DFT results

noncentrosymmetric orthorhombic Pca2₁ polymorph of ZrO2, (101) film, biaxial in-plane strain of +2% / r²SCAN+rVV10 / effective coordination number around Zr 6.7 / mean bond length of zirconium atoms 2.156 angstrom / effective coordination number around O 3.4 / mean bond length of oxygen atoms 2.156 angstrom
non-polar orthorhombic (Pbcn) HfO2 with Zr on 25% of the cation sites, with the dopants filling adjacent cation planes in turn, normal to the polar phase's a axis, stress-free, Hf24Zr8O64 cell / r²SCAN+rVV10 / effective coordination number around Zr 5.8 / mean bond length of zirconium atoms 2.093 angstrom / effective coordination number around Hf 5.9 / mean bond length of hafnium atoms 2.082 angstrom / effective coordination number around O 2.9 / mean bond length of oxygen atoms 2.085 angstrom
CaZrO3 with the perovskite structure, Pnma (No. 62), relaxed to zero stress / r²SCAN+rVV10 (remark: not checked against measurements) / effective number of nearest neighbors around Zr 6 / maximum zirconium offset with respect to its site in the ideal structure 0.00 angstrom / maximum oxygen offset with respect to its site in the ideal structure 0.65 angstrom
P21/c monoclinic phase of ZrO2 with N dopants at 3.12% of anion sites and charge-neutralizing O vacancies at 1.56% of sites, clamping: polar-phase (111) plane at 0% biaxial strain, orientation: lowest in energy for this phase, cell: Zr32O61N2 / r²SCAN+rVV10 (remark: the monoclinic phase is strongly distorted) / effective coordination number around Zr 6.2 / mean bond length of zirconium atoms 2.134 angstrom / effective coordination number around N 3.6 / mean bond length of nitrogen atoms 2.146 angstrom / effective coordination number around O 3.2 / mean bond length of oxygen atoms 2.136 angstrom